Compound; Space group; Case; Functional; Remark; Result
Mg3Rh2; P-3m1; -; GGA-PBEsol; -; formation energy per atom -0.23 eV per atom
CuLi7; Cmmm; -; r2SCAN meta-GGA; -; softest optical mode frequency at q = 0 (negative if unstable) 65.52 cm⁻¹
Cr4LaSe8; R-3m; no spin; OFR2; -; atomic volume 21.9 A^3/atom
CsRbK2Sr4Bi4; I4mm; +1.6% biaxial strain in the (001) plane; WC; -; "photon energy at which the absorption coefficient reaches 10 μm⁻¹ 1.685 eV; 589 nm reflectivity 36.33 %; RI at 589 nm 3.704; imaginary refractive index (589 nm) 1.068; RI at 193 nm 0.768; imaginary refractive index (193 nm) 0.913"
AlWTa2; P4/mmm; -; optPBE-vdW; -; softest optical mode frequency at q = 0 (negative if unstable) 113.8 cm⁻¹
Ga2Au3; P-3m1; -; r²SCAN-L; -; density of states within about 0.2 eV of the Fermi energy 0.309 states/eV per atom
ZnAs2Te; R3m; +0.5% biaxial strain in the (0001) plane; LC-ωPBE; -; calculated E_gap 4.69 eV
V4N; Pm-3m; +1% biaxial strain in the (110) plane, other dimensions held; HSE06 hybrid DFT; -; "density of states within about 0.2 eV of the Fermi energy 0.731 states/eV per atom; total energy per atom referenced to zero strain 2.861 meV atom⁻¹; half-trace of the in-plane stress tensor (compression negative) 3.759 GPa"
AgErTe2; P-421m; at 2 GPa; GGA-PBEsol; -; atomic volume 26.9 A^3/atom
Ni6Ca2SiC; R-3m; -; r2SCAN meta-GGA; -; atomic volume 13.6 A^3/atom
RuNb7; Im-3m; -; GGA-PBEsol; without LO-TO splitting; highest phonon wavenumber at q = 0 (without LO–TO splitting) 247 cm⁻¹
PdAu3Ga6; P3m1; at 16 GPa; MS-PBEl; -; density of states within about 0.2 eV of the Fermi energy 0.261 states/eV per atom
Zn4TeSSe2; Cm; -; GGA-PBEsol; -; atomic volume 22.8 A^3/atom
Zn6MgS6Se; R3m; at 1.5 GPa; r2SCAN meta-GGA; -; directionally averaged hole effective mass (harmonic mean) 0.469 m_0
Co2AlSi2; P-3m1; -3% biaxial strain in the (0001) plane, other dimensions held; GGA-PBEsol; -; "density of states within about 0.2 eV of the Fermi energy 0.261 states/eV per atom; total energy per atom referenced to zero strain 32.35 meV atom⁻¹; half-trace of the in-plane stress tensor (compression negative) -15.34 GPa"
Pd3EuB; Pm-3m; -; PBEsol+SOC; -; magnetic moment per atom 1.33 μ_B/atom
Cu2LuGeP; I4mm; -; GGA-PBEsol; -; "density ρ 8.905 g/cm³; average distance from each atom to its closest neighbor 2.462 Å; a-axis length 3.838 Å; length of lattice vector c 10.27 Å; average distance from the Lu site to its 16 nearest neighbors 3.084 Å"
C6H6N4O2; P-1; at 2 GPa; DFT-LDA; doubtful; electron effective mass 2.57 m_0
SiSn; P63mc; -; r2SCAN meta-GGA; -; "density ρ 4.484 g/cm³; average distance from each atom to its closest neighbor 2.600 Å; a-axis length 4.237 Å; length of lattice vector c 6.992 Å; closest interatomic contact involving tin 2.600 Å"
In5PAs4; Imm2; -; MACE-MPA-0 (machine-learned potential); -; formation energy per atom -0.24 eV per atom
TaB3; R-3m; -; RPA@r²SCAN; -; formation energy per atom -0.49 eV per atom
C18H10I2N2; P21/c; -; MVS; -; directionally averaged hole effective mass (harmonic mean) 2.439 m_0
Al4InAsSb4; I-4; at 1 GPa; GGA-PBEsol; doubtful; electron effective mass 0.35 m_0
TiHfSi; P4/nmm; -; HSE06 hybrid DFT; -; atomic volume 17.7 A^3/atom
FeRhCaAsP; Imm2; -; HSE06 hybrid DFT; -; calculated E_gap 0.00 eV
VCaAsO6; P312; -; MGGAC; -; directionally averaged hole effective mass (harmonic mean) 4.129 m_0
MgPb3S3Se; R3m; +1.5% biaxial strain in the (0001) plane; BLYP; -; "total energy per atom referenced to zero strain 3.043 meV atom⁻¹; half-trace of the in-plane stress tensor (compression negative) 1.163 GPa"
2H-niobium disulfide; -; +1.5% uniaxial strain along [1-100], other dimensions held; r²SCAN+D3(BJ); -; "average distance from each atom to its closest neighbor 2.474 Å; min. S–1NN distance 2.474 Å; largest S–ligand distance in the first coordination shell 2.482 Å"
Mg2GeO4; P-3m1; -; rigid-ion Morse (force field); -; softest optical mode frequency at q = 0 (negative if unstable) 48.19 cm⁻¹
Rb3BiAs6Se12; P-3; on the lattice of K3BiAs6Se12; HSE06 hybrid DFT; -; "average distance from each atom to its closest neighbor 2.560 Å; first-shell ⟨d⟩ at the Rb site 3.752 Å"
Cu3SiTe4; I-42m; -; PBEsol+D3(BJ); doubtful: it includes the strain energy of another functional's geometry; formation energy per atom 0.05 eV per atom
Ca2FeCuO4; C2/m; at 4.5 GPa; r²SCAN+rVV10; -; magnetic moment per atom 0.00 μ_B/atom